We ran HSE06 on Hf2AlSiGe [Imm2] and found that its E_f is -0.62 eV atom⁻¹.
When InBNP [P3m1, no. 156] is calculated with PBEsol (remark: without LO-TO splitting), the maximum zone-center phonon frequency (no LO-TO splitting) is 924 cm-1.
We ran PBEsol on K2PBr5 [I4mm, no. 107] and found that its bulk modulus K is 13 GPa.
We ran HSE06 on Zn2Ru2NbHf3 [I4mm, no. 107] and found that its theoretical VBM–CBM gap is 0.00 eV.